compound & space group & case & theory & result \\
\hline
In2CO & R-3m & +1.6% biaxial strain in the (0001) plane & PET-MAD-S 1.6 (machine-learned potential) & elastic strain energy 5.676 meV/atom; average in-plane stress (tensile positive) 3.813 GPa \\
FeNi$_5$ & Pmmm, no. 47 & sheared by +2.25% between the [001] and [010] axes & EAM (force field) & elastic strain energy 2.077 meV/atom; shearing stress (τ) 2.685 GPa \\
CO$_2$-III & - & +2.25% biaxial (010) strain at constant perpendicular cell length & r2SCAN+D3(BJ) & elastic strain energy 0.907 meV/atom; average in-plane stress (tensile positive) 0.429 GPa \\
ordered Si$_{0.125}$Ge$_{0.875}$ & P-4m2, no. 115 & +3% strain along [001], no Poisson relaxation & PBEsol & elastic strain energy 7.390 meV/atom; σ$_{uniaxial}$ (tensile > 0) 3.322 GPa \\